{"compound": "C1 Sc1 Se1 Zr1", "space_group": "P-6m2, hexagonal", "method": "r²SCAN", "mean Bader charge (Sc) [e]": 1.69, "mean Bader charge (Zr) [e]": 1.84, "mean Bader charge (C) [e]": -2.21, "mean Bader charge (Se) [e]": -1.33}
{"compound": "Ag2 Co1 Cr2 S6", "space_group": "C2/m, monoclinic", "method": "r²SCAN", "shear modulus [GPa]": 18.4, "Young's modulus [GPa]": 50.3, "Poisson ratio": 0.36, "density [g/cm³]": 4.44, "hydrostatic bulk modulus [GPa]": 55.1, "universal anisotropy index": 15}
{"compound": "Ba4Si3Br2", "space_group": "P21/c", "method": "r2SCAN+rVV10", "elastic constant (C11) [GPa]": 58.9, "elastic constant (C12) [GPa]": 19.1, "elastic constant (C13) [GPa]": 22.8, "elastic constant (C22) [GPa]": 53.8, "elastic constant (C23) [GPa]": 26.2, "elastic constant (C33) [GPa]": 61.6}
{"compound": "Al1 Cr1 Fe2", "space_group": "P4mm, tetragonal", "method": "r²SCAN", "permittivity at 633 nm (ε1)": 2.6, "permittivity at 633 nm (ε2)": 24}